Task: estimate the HSEsol result for a neutral Y vacancy in YCu4Ga (Cmmm) (36-atom cell).
Answer: density of states within about 0.4 eV of the Fermi level 0.375 states/eV per atom

Q: What does optB86b-vdW give for SrInP (P4/nmm)?
A: The density of states within about 0.4 eV of the Fermi level is 0.302 states/eV per atom.

Q: What does hybrid DFT (HSE06) give for the point defect $\mathrm{In_{Mg}}$ (site 1 of 3) in SrMg$_6$Ga$_2$ (P4/mmm) (1 in 24)?
A: The density of states within about 0.4 eV of the Fermi level is 0.325 states/eV per atom.

Q: What does SCAN+rVV10 give for Sc substituting for W in WO2 (Fm-3m) (1 in 8)?
A: The density of states within about 0.4 eV of the Fermi level is 1.055 states/eV per atom.

Q: What does r2SCAN+D3(BJ) give for tetragonal MoGe$_2$?
A: The density of states within about 0.4 eV of the Fermi level is 0.193 states/eV per atom.

Task: estimate the r2SCAN+SOC result for the point defect $\mathrm{Hg_{Ga}}$ (next to 2 Ca, 8 Ga and 2 Ir) in CaIrGa$_4$ (Pmma) (1 in 16).
Answer: density of states within about 0.4 eV of the Fermi level 0.286 states/eV per atom

Task: estimate the DFT (PBEsol) result for neutral vanadium on the tin site in V$_3$Sn (P4/mmm) (32-atom cell).
Answer: density of states within about 0.4 eV of the Fermi level 1.005 states/eV per atom

Task: estimate the DFT (PBEsol) result for the point defect $\mathrm{V_{Ba}}^{×}$ in Ba$_4$SrSn$_3$O$_{12}$ (Im$\bar{3}$m) (40-atom cell).
Answer: density of states within about 0.4 eV of the Fermi level 0.866 states/eV per atom

Q: What does DFT (r2SCAN) give for the point defect $\mathrm{Si_{Ge}}$ in MnFeGe (Pnma) (12.5% Si)?
A: The density of states within about 0.4 eV of the Fermi level is 0.356 states/eV per atom, the spin polarisation near the Fermi level is -29.61 %, the net spin moment of the cell is 41.34 μB and the largest spin moment on one atom is 3.275 μB.

Task: estimate the HSE12 result for the point defect $\mathrm{In_{Si}}$ in YAu$_2$Si$_2$ (I4/mmm) (1 in 10).
Answer: density of states within about 0.4 eV of the Fermi level 0.207 states/eV per atom

Task: estimate the HSE03 result for Ni$_2$Pt$_2$TiSi$_3$ (P2).
Answer: density of states within about 0.4 eV of the Fermi level 0.375 states/eV per atom

Q: What does DFT (PBEsol) give for the point defect $\mathrm{Pt_{Pd}}$ in Pd$_3$Te$_8$ (R$\bar{3}$) (1 in 9)?
A: The density of states within about 0.4 eV of the Fermi level is 0.509 states/eV per atom.

Q: What does DFT (PBEsol) give for Ba2TiRuO6 (P4/mmm)?
A: The density of states within about 0.4 eV of the Fermi level is 0.358 states/eV per atom and the largest spin moment on one atom is 0.000 μB.

Task: estimate the r2SCAN-L result for the point defect $\mathrm{Pb_{Ge}}$ (next to 6 Pd and 3 Ti) in TiPdGe (P$\bar{6}$2m) (16.7% Pb) (remark: doubtful: the average over energy may be far from the value at the Fermi level itself, and can even change the other way).
Answer: density of states within about 0.4 eV of the Fermi level 0.649 states/eV per atom

Task: estimate the hybrid DFT (HSE06) result for Hf$_2$Zr$_3$N$_5$ (I4/mmm).
Answer: density of states within about 0.4 eV of the Fermi level 0.274 states/eV per atom

Measurements on UN (Fm-3m) find an ordered moment of 0.75 μB (NaCl type, for U, extrapolated to 0 K, neutron diffraction).
Task: estimate the LDA (VWN) result for cubic UN.
Answer: density of states within about 0.4 eV of the Fermi level 1.957 states/eV per atom, spin polarisation near the Fermi level 39.57 % and largest spin moment on one atom 0.850 μB

Q: What does r2SCAN+SOC give for Ti2GeN (P63/mmc)?
A: The density of states within about 0.4 eV of the Fermi level is 0.525 states/eV per atom.

Q: What does hybrid DFT (HSE06) give for the point defect $\mathrm{Re_{Cr}}$ in L12 CrPt$_3$ (1 in 8)?
A: The density of states within about 0.4 eV of the Fermi level is 0.726 states/eV per atom, the spin polarisation near the Fermi level is 33.79 %, the net spin moment of the cell is 25.04 μB and the largest spin moment on one atom is 3.703 μB.

Q: What does rVV10 give for In substituting for Ta (next to 6 S) in TaWS3Se (P1) (1 in 4)?
A: The density of states within about 0.4 eV of the Fermi level is 0.482 states/eV per atom.

Task: estimate the DFT (r2SCAN) result for La$_2$Y$_3$GaSe$_4$ (Cm).
Answer: density of states within about 0.4 eV of the Fermi level 0.364 states/eV per atom

Q: What does DFT (r2SCAN) give for La$_2$AsSb (P6$_3$/mmc)?
A: The density of states within about 0.4 eV of the Fermi level is 0.155 states/eV per atom.

Task: estimate the HSE06+D3(BJ) result for the point defect $\mathrm{Sc_{Zr}}$ (site 3 of 3) in Zr$_3$SSe$_3$Te$_2$ (P3m1) (1 in 12).
Answer: density of states within about 0.4 eV of the Fermi level 0.128 states/eV per atom

Q: What does DFT (LDA) give for Mo$_2$VSnS$_8$ (P3m1)?
A: The density of states within about 0.4 eV of the Fermi level is 0.249 states/eV per atom, the spin polarisation near the Fermi level is -8.51 % and the largest spin moment on one atom is 0.506 μB.

Q: What does hybrid DFT (HSE06) give for Si substituting for In (13-fold site) in In8GaSn6 (R-3) (1 in 16)?
A: The density of states within about 0.4 eV of the Fermi level is 0.401 states/eV per atom.